Compound  Space group  Case  Method  Remark  Work function change relative to the clean surface [eV]
Rh (rhodium)  Fm-3m  adsorbed atomic Cl on the (111) surface, Cl* on the hcp site in the middle of the terrace (CN = 3 to terrace Rh), one adsorbate per 8.0 Å step length, non-reconstructed (332) vicinal slab, 12.3 Å terraces, close-packed B-step with a triangular microfacet  GGA-PBEsol  converged only to about 0.04 eV  -0.03
W (tungsten)  Im-3m  solute Ag on the (110) surface, Ag adatom at the step of unreconstructed vicinal (5 4 -1), 11.6 Å wide terraces, one Ag every 8.2 Å along the [1-11] step direction  GGA-PBEsol  converged only to about 0.04 eV  -0.08
Mo  Im-3m  solute Mg on the (110) surface, unreconstructed, with the step along [1-11], on the vicinal (5 4 -1) surface with terraces 11.5 Å wide, one Mg per 8.1 Å of step, with Mg in place of a top-layer Mo atom at the step's foot  GGA-PBEsol  converged only to about 0.04 eV  0.01
Ir (iridium)  Fm-3m  solute In on the (111) surface, substitutional In in the topmost Ir layer at the base of a close-packed step (type B, triangular microfacet), In–In spacing 8.1 Å along the step, unreconstructed vicinal (332) with 12.5 Å terraces  GGA-PBEsol  converged only to about 0.04 eV  -0.06
Co (cobalt)  Fm-3m  adsorbed atomic Cl on the (111) surface, unreconstructed vicinal (332), close-packed B-type steps (triangular microfacet), terrace width 11.3 Å, one Cl per 7.3 Å of step length, Cl at a step site bound to 2 step-edge Co  GGA-PBEsol  converged only to about 0.04 eV  0.26
Ru (ruthenium)  P63/mmc  solute Mn on the (0001) surface, unreconstructed vicinal (01-19) surface with alternating A and B steps, mean terrace width 10.5 Å, Mn substituting for an edge Ru atom of the close-packed B step (triangular microfacet), one Mn per 8.1 Å of step length  GGA-PBEsol  converged only to about 0.04 eV  -0.02